DFT results

Compound & Symmetry & measured & Theory & Result \\
\hline
vanadium cobalt silicide (VCoSi) & F$\bar{4}$3m, no. 216 & - & r2SCAN & shear elastic modulus 118 GPa; Young's modulus of elasticity 299 GPa \\
copper tantalum oxide (CuTa$_2$O$_6$) & P2$_1$/c, no. 14 & CuTa2O6 (phase not stated): band gap = 2.4 eV (approximate) & r2SCAN & computed bandgap energy 0.9 eV \\